First-principles data

Task: estimate the DFT (r2SCAN) result for CuPdLiAs (F-43m).
Answer: crystallographic density Dx 7.70 g/cm³, cohesive energy per atom 3.46 eV per atom and N(EF) 0.317 per eV per atom

Q: What does DFT (r2SCAN) give for BaAcH3 (P3m1)?
A: The highest zone-centre vibrational wavenumber excluding the longitudinal-optical (LO) shift is 958 cm-1, the minimum optical vibrational frequency is 56 cm-1 and the in-phase vibration frequency of H and its periodic replicas is 758 cm-1.

Q: What does r2SCAN, for the best-conducting or the mean polarisation give for BaPt6B4 (P-3m1)?
A: The lowest plasmon energy (best-conducting or mean polarization) is 14.91 eV.

Task: estimate the DFT (r2SCAN) result for CsGaO2 (Imma).
Answer: crystallographic density Dx 4.62 g/cm³ and cohesive energy per atom 4.27 eV per atom